When a neutral Si vacancy in trigonal Ti6Ge2Si (P31m) (54 atoms per supercell) is calculated with r2SCAN, the density of electronic states g(E) within roughly 0.4 eV on either side of the Fermi level is 0.686 states/eV per atom.